First-principles data

At the DFT (r2SCAN) level, Cr$_{2}$RuSe$_{4}$ in P$\bar{1}$, No. 2 shows an incompressibility of 39 GPa.
At the DFT (r2SCAN) level, MgIr$_{2}$In in Fm$\bar{3}$m, No. 225 shows an incompressibility of 185 GPa.
According to DFT (r2SCAN), KLiSO$_{4}$ in P6$_{3}$, No. 173 has an incompressibility of 40 GPa.
According to DFT (r2SCAN), Ba2Pd4AlSn in P-3m1 has an incompressibility of 59 GPa.